Mg5ZnO6 [Cmmm], (010) surface, 12.7 Å film by LAK → E_vac − E_CBM 1.63 eV
α-alane (aluminium hydride), (11-20) face, thickness t = 6.7 Å by PBEsol+D3(BJ) → E_vac − E_CBM 4.26 eV